DFT results

According to WC, orthorhombic gallium (Cmcm) (at a pressure of 12 GPa) (remark: doubtful) has an average band velocity magnitude at EF of 15.55 10⁵ m/s. At the DFT-HSE06 level, tetragonal Al4Ti2La (I4/mmm) shows a frequency of the lowest Γ-point optical mode (negative values denote imaginary frequencies) of 123.7 cm^-1.